According to GGA-PBE, LiScAsH (P-6m2) has a mass per unit volume of 4.13 g cm⁻³ and a cohesion energy of 3.51 eV atom⁻¹.

According to GGA-PBE, TaNi₃B₄ (P6₃/m) has a mass per unit volume of 9.17 g cm⁻³, a formation energy ΔE_cp relative to the most competing phases of 61 meV atom⁻¹, a cohesion energy of 6.31 eV atom⁻¹ and a DOS at E_F of 0.56 per eV per atom.

At the GGA-PBE level, Ho₅Tl₃ (I4/mcm) shows a mass per unit volume of 10.59 g cm⁻³, a formation energy ΔE_cp relative to the most competing phases of 10 meV atom⁻¹ and a DOS at E_F of 0.82 per eV per atom.

According to r²SCAN, Li₂Cu₂ThS₄ (R-3m) has a mass per unit volume of 4.82 g cm⁻³, a formation energy ΔE_cp relative to the most competing phases of 136 meV atom⁻¹ and a cohesion energy of 4.42 eV atom⁻¹.

At the r2SCAN+rVV10 level, Mn₂Pb₁₅Se₃ (R-3m) shows a mass per unit volume of 10.23 g cm⁻³, a formation energy ΔE_cp relative to the most competing phases of 60 meV atom⁻¹, a cohesion energy of 3.27 eV atom⁻¹ and a DOS at E_F of 0.43 per eV per atom.

According to r²SCAN, Lu₂In₂Hf₃O₁₂ (P-1) has a mass per unit volume of 9.14 g cm⁻³, a formation energy ΔE_cp relative to the most competing phases of 33 meV atom⁻¹ and a cohesion energy of 6.79 eV atom⁻¹.

According to r2SCAN+rVV10, LiPbIF₂ (P4mm) has a mass per unit volume of 5.90 g cm⁻³, a formation energy ΔE_cp relative to the most competing phases of 108 meV atom⁻¹ and a cohesion energy of 3.77 eV atom⁻¹.

According to r2SCAN+rVV10, TiSnF₈ (Cmmm) has a mass per unit volume of 4.35 g cm⁻³, a formation energy ΔE_cp relative to the most competing phases of 19 meV atom⁻¹ and a cohesion energy of 4.69 eV atom⁻¹.

According to r²SCAN, Zr2Ta2WC5 (P63/mmc) has a mass per unit volume of 11.31 g cm⁻³, a formation energy ΔE_cp relative to the most competing phases of 38 meV atom⁻¹, a cohesion energy of 8.05 eV atom⁻¹ and a DOS at E_F of 0.17 per eV per atom.

At the r²SCAN level, ErMoGa5 (P4/mmm) shows a mass per unit volume of 7.91 g cm⁻³, a formation energy ΔE_cp relative to the most competing phases of 142 meV atom⁻¹ and a DOS at E_F of 0.37 per eV per atom.

According to GGA-PBE, Cs5MnS4 (I-4) has a mass per unit volume of 3.55 g cm⁻³, a formation energy ΔE_cp relative to the most competing phases of 48 meV atom⁻¹ and a cohesion energy of 2.94 eV atom⁻¹.

At the r2SCAN+rVV10 level, Hf₅Sn₂Te₃Se₉ (Cm) shows a mass per unit volume of 6.95 g cm⁻³, a formation energy ΔE_cp relative to the most competing phases of 38 meV atom⁻¹ and a cohesion energy of 5.00 eV atom⁻¹.

According to r²SCAN, YOs2Ir3 (P6/mmm) has a mass per unit volume of 16.76 g cm⁻³, a formation energy ΔE_cp relative to the most competing phases of 399 meV atom⁻¹, a cohesion energy of 6.99 eV atom⁻¹ and a DOS at E_F of 0.80 per eV per atom.

At the r²SCAN level, Ba₂ScRuO₆ (Fm-3m) shows a mass per unit volume of 6.36 g cm⁻³, a formation energy ΔE_cp relative to the most competing phases of -99 meV atom⁻¹ and a cohesion energy of 5.91 eV atom⁻¹.

According to r2SCAN+rVV10, Li₂BaCdS₃ (P6₃mc) has a mass per unit volume of 3.66 g cm⁻³ and a cohesion energy of 3.79 eV atom⁻¹.

According to r2SCAN+rVV10, Nb₄SiN₂S (P-6m2) has a mass per unit volume of 7.06 g cm⁻³, a formation energy ΔE_cp relative to the most competing phases of 266 meV atom⁻¹, a cohesion energy of 6.50 eV atom⁻¹ and a DOS at E_F of 0.49 per eV per atom.